First-principles data

With B1WC, we obtain for ZnGaAlS<sub>2</sub>O<sub>2</sub> in C2 (+2% biaxial strain in the (001) plane, other dimensions held) a calculated direct band gap of 2.776 eV, a strain energy per atom of 7.371 meV per atom and a ⟨σ<sub>∥</sub>⟩ (tension positive) of 3.713 GPa.